DFT results

- ZrSn<sub>2</sub>S<sub>4</sub>Se<sub>2</sub> [P3m1, No. 156], +3% uniaxial strain along [11-20], other dimensions held: MACE-MPA-0+D3(BJ) (machine-learned potential) lowest zone-center optical phonon frequency (negative if imaginary) 20.51 cm-1
- Sc<sub>2</sub>CrAuC [P4/mmm, No. 123], at 4 GPa: PBEsol lowest zone-center optical phonon frequency (negative if imaginary) 98.61 cm-1
- Ca<sub>2</sub>SnO<sub>4</sub> [Pbam, No. 55], +3% biaxial strain in the (001) plane: HISS lowest zone-center optical phonon frequency (negative if imaginary) 104.6 cm-1
- Zr<sub>3</sub>TiBi<sub>2</sub>As<sub>2</sub> [P3m1, No. 156]: r2SCAN lowest zone-center optical phonon frequency (negative if imaginary) 70.12 cm-1